Simulation summary

Zr6N5 (C2/m), (110) face, film 4.6 angstroms in thickness by HISS -> DOS within ~0.2 eV of E_F 0.482 states/eV per atom
PdAuSn6Sb2 (C2) by DFT-r2SCAN -> lattice parameter a 12.02 Å, unit-cell edge length b 6.425 Å, c-axis length 6.596 Å, density 8.295 g/cm3, mean nearest-neighbor separation 2.782 Å, ∠(a, c) of the conventional cell 98.36 degrees
MgCuAs, slab cut parallel to the (11-20) plane, ca. 8 Å thick, in the ordered crystal's own setting by DFT-HSE06 (remark: doubtful: this k-mesh is coarse for a metal) -> E_vac − E_CBM 3.96 eV
SrZnAsF, (100) film, about 8 Å thick, with P for the outermost As by AM05 -> E_vac − E_CBM 1.79 eV